Simulation summary

r²SCAN run on In-Ga-Zn oxide (amorphous, 2:1:1 metal atomic ratio), In atom (bonded to 5 O; 2.36 Å from the defect) at an O vacancy (charge +2; the missing O was bonded to 1 In, 1 Ga and 2 Zn; nearest metals Zn at 1.9 Å, In at 2.4 Å, Zn at 2.8 Å, Ga at 2.8 Å and Ga at 3.6 Å) (remark: not checked against measurements; a learned potential made the glass; includes a lasting rearrangement of the glass; without the cell's charged background, about 0.2 eV higher per unit of positive charge; with the core hole its sign may differ) finished: In 1s BE shift (initial state only) vs. mean In BE of the defect-free film = 0.55 eV, initial-state In 1s core-level shift (CLS) from the same atom's binding energy in the pristine structure = 0.25 eV
r²SCAN run on a-InGaZnO₄ at a low density of 4.75 g/cm³, In atom (bonded to 5 O; 3.54 Å from the defect) at interstitial H (charge +1; as a hydroxyl; nearest metals Zn at 2.4 Å, In at 2.5 Å, Zn at 2.8 Å, Zn at 2.9 Å and Ga at 3.2 Å) (remark: not checked against measurements; a learned potential made the glass; includes a lasting rearrangement of the glass; without the cell's charged background, about 0.2 eV higher per unit of positive charge; with the core hole its sign may differ) finished: In 1s BE shift (initial state only) vs. mean In BE of the defect-free film = 0.22 eV, initial-state In 1s core-level shift (CLS) from the same atom's binding energy in the pristine structure = 0.06 eV
r²SCAN run on In-Ga-Zn oxide (amorphous, 2:2:1 metal atomic ratio), In atom (bonded to 6 O; to 5 O without the defect; 3.00 Å from the defect) at interstitial H (charge -1; as a hydroxyl; nearest metals In at 2.6 Å, Ga at 2.7 Å, In at 2.8 Å, In at 2.9 Å and In at 2.9 Å) (remark: not checked against measurements; a learned potential made the glass; the structure isn't a minimum in HSE06; metals trap two of the electrons, and in HSE06 such forms are almost never as stable as charge +1; includes a lasting rearrangement of the glass; without the cell's charged background, about 0.2 eV higher per unit of positive charge; with the core hole its sign may differ) finished: In 1s BE shift (initial state only) vs. mean In BE of the defect-free film = 0.04 eV, initial-state In 1s core-level shift (CLS) from the same atom's binding energy in the pristine structure = 0.01 eV
r²SCAN run on In-Ga-Zn oxide (amorphous, 3:1:2 metal atomic ratio), In atom (bonded to 6 O; 3.63 Å from the defect) at an O vacancy (charge 0; the missing O was bonded to 3 In; nearest metals In at 1.3 Å, In at 1.9 Å, In at 2.6 Å, In at 3.6 Å and Zn at 3.8 Å) (remark: not checked against measurements; a learned potential made the glass; with the core hole its sign may differ) finished: In 1s BE shift (initial state only) vs. mean In BE of the defect-free film = -0.04 eV, initial-state In 1s core-level shift (CLS) from the same atom's binding energy in the pristine structure = -0.01 eV
r²SCAN run on a-InGaO (In:Ga = 1:1), In atom (with a share of the trapped electrons; neighbours O at 2.12, 2.32, 2.37, 2.42 and 2.51 Å; nearest metal In at 2.93 Å; 1.87 Å from the defect) at an O vacancy holding one H (charge -1; as H on metal; the missing O was bonded to 3 In; nearest metals In at 1.7 Å, In at 1.9 Å, In at 2.4 Å, Ga at 3.4 Å and In at 3.4 Å) (remark: not checked against measurements; a learned potential made the glass; metals trap two of the electrons, and in HSE06 such forms are almost never as stable as charge +1; without the cell's charged background, about 0.2 eV higher per unit of positive charge; with the core hole its sign may differ) finished: In 1s BE shift (initial state only) vs. mean In BE of the defect-free film = 0.39 eV, initial-state In 1s core-level shift (CLS) from the same atom's binding energy in the pristine structure = 0.28 eV
r²SCAN run on In-Ga-Zn oxide (amorphous, 10:1:1 metal atomic ratio), In atom (bonded to 6 O; to 5 O without the defect; 3.97 Å from the defect) at interstitial H (charge -1; as a hydroxyl; nearest metals In at 2.4 Å, In at 2.5 Å, In at 2.6 Å, In at 2.7 Å and In at 2.9 Å) (remark: not checked against measurements; a learned potential made the glass; the structure isn't a minimum in HSE06; it may ionize in a larger cell; metals trap two of the electrons, and in HSE06 such forms are almost never as stable as charge +1; includes a lasting rearrangement of the glass; without the cell's charged background, about 0.2 eV higher per unit of positive charge; with the core hole its sign may differ) finished: In 1s BE shift (initial state only) vs. mean In BE of the defect-free film = -0.14 eV, initial-state In 1s core-level shift (CLS) from the same atom's binding energy in the pristine structure = -0.27 eV
r²SCAN run on amorphous form of In₂O₃, In atom (bonded to 5 O; 2.70 Å from the defect) at an O vacancy holding two H (charge +2; as one H on metal and a hydroxyl; the missing O was bonded to 4 In; nearest metals In at 2.1 Å, In at 2.5 Å, In at 2.8 Å, In at 2.9 Å and In at 3.5 Å) (remark: not checked against measurements; a learned potential made the glass; without the cell's charged background, about 0.2 eV higher per unit of positive charge; with the core hole its sign may differ) finished: In 1s BE shift (initial state only) vs. mean In BE of the defect-free film = 0.58 eV, initial-state In 1s core-level shift (CLS) from the same atom's binding energy in the pristine structure = 0.55 eV
r²SCAN run on In-Ga-Zn oxide (amorphous, 4:1:1 metal atomic ratio), In atom (bonded to 5 O; 2.44 Å from the defect) at interstitial H (charge -1; as a hydroxyl; nearest metals In at 2.4 Å, In at 2.4 Å, In at 2.5 Å, In at 2.9 Å and Ga at 3.0 Å) (remark: not checked against measurements; a learned potential made the glass; metals trap two of the electrons, and in HSE06 such forms are almost never as stable as charge +1; includes a lasting rearrangement of the glass; without the cell's charged background, about 0.2 eV higher per unit of positive charge; with the core hole its sign may differ) finished: In 1s BE shift (initial state only) vs. mean In BE of the defect-free film = 0.46 eV, initial-state In 1s core-level shift (CLS) from the same atom's binding energy in the pristine structure = -0.07 eV
r²SCAN run on a-InGaO (In:Ga = 3:1), In atom (bonded to 5 O and 1 H; to 6 O without the defect; 2.03 Å from the defect) at an O vacancy holding two H (charge 0; as two H on metals; the missing O was bonded to 3 In; nearest metals In at 1.9 Å, In at 2.1 Å, In at 2.1 Å, In at 3.7 Å and In at 3.7 Å) (remark: not checked against measurements; a learned potential made the glass; with the core hole its sign may differ) finished: In 1s BE shift (initial state only) vs. mean In BE of the defect-free film = 0.01 eV, initial-state In 1s core-level shift (CLS) from the same atom's binding energy in the pristine structure = 0.50 eV
r²SCAN run on In-Ga-Zn oxide (amorphous, 4:2:3 metal atomic ratio), In atom (bonded to 5 O; 3.91 Å from the defect) at an O vacancy (charge +2; the missing O was bonded to 2 In, 1 Ga and 1 Zn; nearest metals Zn at 2.0 Å, In at 2.3 Å, In at 2.4 Å, Ga at 2.5 Å and Ga at 2.7 Å) (remark: not checked against measurements; a learned potential made the glass; without the cell's charged background, about 0.2 eV higher per unit of positive charge; with the core hole its sign may differ) finished: In 1s BE shift (initial state only) vs. mean In BE of the defect-free film = 0.25 eV, initial-state In 1s core-level shift (CLS) from the same atom's binding energy in the pristine structure = 0.15 eV
r²SCAN run on In-Ga-Zn oxide (amorphous, 2:1:2 metal atomic ratio), In atom (bonded to 5 O; 2.74 Å from the defect) at interstitial H (charge -1; as a hydroxyl; nearest metals Zn at 2.6 Å, In at 2.7 Å, In at 2.7 Å, Zn at 2.9 Å and In at 2.9 Å) (remark: not checked against measurements; a learned potential made the glass; it may ionize in a larger cell; metals trap two of the electrons, and in HSE06 such forms are almost never as stable as charge +1; without the cell's charged background, about 0.2 eV higher per unit of positive charge; with the core hole its sign may differ) finished: In 1s BE shift (initial state only) vs. mean In BE of the defect-free film = 0.15 eV, initial-state In 1s core-level shift (CLS) from the same atom's binding energy in the pristine structure = 0.09 eV
r²SCAN run on a-InZnO (In:Zn = 1:1), In atom (bonded to 6 O; 2.70 Å from the defect) at an O vacancy (charge +2; the missing O was bonded to 2 In and 2 Zn; nearest metals Zn at 2.3 Å, In at 2.5 Å, In at 2.7 Å, Zn at 3.1 Å and Zn at 3.2 Å) (remark: not checked against measurements; a learned potential made the glass; without the cell's charged background, about 0.2 eV higher per unit of positive charge; with the core hole its sign may differ) finished: In 1s BE shift (initial state only) vs. mean In BE of the defect-free film = 0.33 eV, initial-state In 1s core-level shift (CLS) from the same atom's binding energy in the pristine structure = 0.12 eV
r²SCAN run on a-InZnO (In:Zn = 5:1), In atom (bonded to 6 O; 3.23 Å from the defect) at interstitial H (charge +1; as a hydroxyl; nearest metals In at 2.6 Å, In at 2.7 Å, In at 2.9 Å, In at 3.0 Å and In at 3.2 Å) (remark: not checked against measurements; a learned potential made the glass; without the cell's charged background, about 0.2 eV higher per unit of positive charge; with the core hole its sign may differ) finished: In 1s BE shift (initial state only) vs. mean In BE of the defect-free film = -0.21 eV, initial-state In 1s core-level shift (CLS) from the same atom's binding energy in the pristine structure = 0.19 eV